Simulation summary

According to r2SCAN+rVV10, the rubidium lanthanum indium telluride RbLa₄InTe₄ [P2/m, #10] has a net magnetic moment μ of 0.0 μ_B/atom.